Computed values

Crystal	Symmetry	Case	Method	T_N from exchange constants fitted to spin-configuration energies [K]	observed
hollandite-type MnO2	-	transition: Néel	r2SCAN fit to orders, Monte Carlo	95	Néel temperature 24.5 K (α, bulk)
KNiF4	Cmcm	transition: Néel	r2SCAN+U fit to orders, Monte Carlo	100	-
KNiFeF6	P42/mmc	-	r2SCAN+U fit to orders, Monte Carlo	287	-
Tl2FePdF6	P4/mmm	-	r2SCAN+U fit to orders, Monte Carlo	576	-
Co3F8	P2	transition: Néel	r2SCAN+U fit to orders, Monte Carlo	88	-
Ba2NiPoO6	Fm-3m	transition: Néel	r2SCAN+U fit to orders, Monte Carlo	94	-
CsAgCoF5	C2/c	transition: Néel	r2SCAN fit to orders, Monte Carlo	57	-